Simulation summary

HSE06 run on FrBiF6 in No. 148 finished: conduction-band effective mass = 1.06 mₑ
HSE06+D3(BJ) run on W2S3Te in No. 156, -1% uniaxial strain along [11-20] finished: calculated band-gap energy = 0.9 eV